First-principles data

| crystal | space group | case | method | result |
|---|---|---|---|---|
| MoNi₂Si₂ | P4/mbm | (100) face, 13.4 Å film | HISS | calculated band gap Eg 0.0 eV |
| LiUFe₄P₄ | Cmmm | - | r²SCAN | unit-cell parameter a 5.343 Å; unit cell dimension b 9.081 Å; c lattice constant 5.321 Å |
| ZrNi2Ga | - | (110) film, about 8 Å thick, with Al for the outermost Ga | MVS | calculated band gap Eg 0.0 eV |
| InGa3As4 | Pmm2 | Ge substituting for In, 1 in 4 | r²SCAN | unit-cell parameter a 4.069 Å; unit cell dimension b 8.166 Å; c lattice constant 5.782 Å; mean distance between the dopant and its 4 nearest neighbours 2.518 Å; ΔV/V (per-atom volumes) -0.315 % |
| hexagonal NbB₂ | - | Ru_Nb, 25% Ru | GGA-PBEsol | DOS near EF (about ±0.4 eV) 0.330 states/eV per atom |
| Y₂RhSi₂ | C2/m | - | r2SCAN+SOC | DOS near EF (about ±0.4 eV) 0.586 states/eV per atom |
| Sr₂SnS₃Se | Ama2 | - | HSE | unit-cell parameter a 10.05 Å; unit cell dimension b 10.64 Å; c lattice constant 7.459 Å |
| HgZn2Te3 | Pm | neutral Te interstitial, 24-atom cell | DFT-LDA | calculated largest energy gap near the Fermi level 0.548 eV; calculated energy gap between occupied and unoccupied states 0.548 eV |
| BaCrO₄ | Pnma | (100) face, 9.0 Å film | CHGNet 0.3.0 (machine-learned potential) | surface energy per unit area 0.3 J/m² |
| tetragonal LiYF₄ | - | Hf_Y, 1 in 4 | HSE | unit-cell parameter a 5.162 Å; c lattice constant 10.63 Å; mean distance between the dopant and its 8 nearest neighbours 2.213 Å; ΔV/V (per-atom volumes) -1.646 % |
| Fe₃PtN | Pm3̄m | - | PBEsol+SOC | calculated band gap Eg 0.0 eV |
| La4Y2O9 | P1 | F substituting for O (site 8 of 9), 1 in 18 | HISS | calculated largest energy gap near the Fermi level 4.283 eV; calculated energy gap between occupied and unoccupied states 1.343 eV; net spin magnetic moment per cell 1 μB; largest atomic spin magnetic moment 0.064 μB |